DFT (r2SCAN) gives S substituting for O (next to 2 Fe and 2 Ti) in FeTi2O5 [P-1] (1 in 20) a cell spin magnetic moment of 0.000 μB and a maximum atom-resolved spin moment of 3.557 μB.